At the PW91 level, an atomically thin sheet of ZrSeTe shows a D(E) averaged from about 0.2 eV below to about 0.2 eV above EF of 0.213 states/eV per atom.
According to WC, SrAg2Si2 in I4/mmm has a D(E) averaged from about 0.2 eV below to about 0.2 eV above EF of 0.297 states/eV per atom.
According to GGA-PBE, Ti3Nb2C2N3 in R3m (+2.25% biaxial strain in the (0001) plane) has a D(E) averaged from about 0.2 eV below to about 0.2 eV above EF of 0.401 states/eV per atom, a strain-induced change in total energy of 15.59 meV atom⁻¹ and an avg. in-plane stress (+ = tension) of 10.74 GPa.
According to GGA-PBE, InCrCN in P4/mmm (on the lattice of InTiCN) has a D(E) averaged from about 0.2 eV below to about 0.2 eV above EF of 0.490 states/eV per atom, a Fermi-surface average of vF of 3.811 10⁵ m/s, a spin polarization near EF of 67.05 % and a largest single-site spin moment (m_max) of 2.633 Bohr magnetons.
According to GGA-PBE, NbOS in Cmmm (on the lattice of NbOSe) has a D(E) averaged from about 0.2 eV below to about 0.2 eV above EF of 0.580 states/eV per atom.
According to GGA-PBEsol, RuCoNi in P21/m (+0.5% biaxial strain in the (100) plane) has a D(E) averaged from about 0.2 eV below to about 0.2 eV above EF of 1.444 states/eV per atom, a spin polarization near EF of -16.63 %, a largest single-site spin moment (m_max) of 1.090 Bohr magnetons, a strain-induced change in total energy of 0.865 meV atom⁻¹ and an avg. in-plane stress (+ = tension) of 2.399 GPa.
At the GGA-PBE level, Cu3Au-type TiZn3 shows a D(E) averaged from about 0.2 eV below to about 0.2 eV above EF of 0.771 states/eV per atom, a Fermi-surface average of vF of 3.647 10⁵ m/s, a Hill-averaged shear modulus GH of 54.13 GPa, a VRH Young's modulus of 139.0 GPa, a c11 of 142.0 GPa and a c12 of 90.01 GPa.
At the optB86b-vdW level, TiNi2AuZn2 in P4mm (-2.4% biaxial strain in the (100) plane, other dimensions held) shows a D(E) averaged from about 0.2 eV below to about 0.2 eV above EF of 0.709 states/eV per atom.
According to LDA+U, BaCuO2 in Pmma has a D(E) averaged from about 0.2 eV below to about 0.2 eV above EF of 0.183 states/eV per atom, a spin polarization near EF of -42.06 % and a largest single-site spin moment (m_max) of 0.545 Bohr magnetons.
According to r²SCAN, CdSiN2 in P-6m2 has a D(E) averaged from about 0.2 eV below to about 0.2 eV above EF of 0.411 states/eV per atom and a Fermi-surface average of vF of 3.971 10⁵ m/s.
According to GGA-PBEsol, Ti3Zn in Pm-3m has a D(E) averaged from about 0.2 eV below to about 0.2 eV above EF of 1.080 states/eV per atom.
At the GGA-PBEsol level, an atomically thin sheet of VO2 (remark: doubtful) shows a D(E) averaged from about 0.2 eV below to about 0.2 eV above EF of 0.523 states/eV per atom and a largest single-site spin moment (m_max) of 0.935 Bohr magnetons.
At the GGA-PBEsol level, δ-WN in P-6m2 (-1.5% biaxial strain in the (11-20) plane, other dimensions held) shows a D(E) averaged from about 0.2 eV below to about 0.2 eV above EF of 0.470 states/eV per atom, a Fermi-surface average of vF of 7.501 10⁵ m/s, a strain-induced change in total energy of 14.96 meV atom⁻¹ and an avg. in-plane stress (+ = tension) of -16.14 GPa.
According to SCAN, NbTi3Al4 in Pmmm (on the lattice of NbTi3Si4) has a D(E) averaged from about 0.2 eV below to about 0.2 eV above EF of 0.671 states/eV per atom.
At the DFT-LDA level, orthorhombic CrB (+2% uniaxial strain along [010]) shows a D(E) averaged from about 0.2 eV below to about 0.2 eV above EF of 0.654 states/eV per atom, a Fermi-surface average of vF of 3.479 10⁵ m/s, a strain-induced change in total energy of 5.440 meV atom⁻¹ and a uniaxial stress σ (positive in tension) of 10.77 GPa.
At the GGA-PBE level, Li2PtPdZn4 in R-3m shows a D(E) averaged from about 0.2 eV below to about 0.2 eV above EF of 0.296 states/eV per atom.
According to GGA-PBE, RhPt2Pd2Au3 in P2/m (-2% biaxial strain in the (001) plane) (remark: doubtful) has a D(E) averaged from about 0.2 eV below to about 0.2 eV above EF of 1.273 states/eV per atom and a largest single-site spin moment (m_max) of 0.001 Bohr magnetons.
At the r2SCAN+rVV10 level, Ag2InVO5 in P4mm (remark: doubtful) shows a D(E) averaged from about 0.2 eV below to about 0.2 eV above EF of 0.207 states/eV per atom.
According to r²SCAN, NiAs-type MoN in P63/mmc (remark: doubtful: the k-mesh, or the interpolation on it, may be too coarse) has a D(E) averaged from about 0.2 eV below to about 0.2 eV above EF of 0.451 states/eV per atom and a Fermi-surface average of vF of 7.187 10⁵ m/s.
According to DFT-LDA, FeCoPd in I4mm has a D(E) averaged from about 0.2 eV below to about 0.2 eV above EF of 0.982 states/eV per atom, a Fermi-surface average of vF of 2.895 10⁵ m/s, a spin polarization near EF of -57.99 % and a largest single-site spin moment (m_max) of 2.663 Bohr magnetons.
At the GGA-PBEsol level, Ag5CuSn2 in Pmm2 (-1.5% uniaxial strain along [100]) shows a D(E) averaged from about 0.2 eV below to about 0.2 eV above EF of 0.281 states/eV per atom and a uniaxial stress σ (positive in tension) of -1.513 GPa.
At the r²SCAN level, α-Ti in P63/mmc shows a D(E) averaged from about 0.2 eV below to about 0.2 eV above EF of 0.913 states/eV per atom.
At the GGA-PBEsol level, γ-TiH in P42/mmc shows a D(E) averaged from about 0.2 eV below to about 0.2 eV above EF of 0.555 states/eV per atom.
According to GGA-PBE, CoAuGeSi in Pmn21 has a D(E) averaged from about 0.2 eV below to about 0.2 eV above EF of 0.387 states/eV per atom.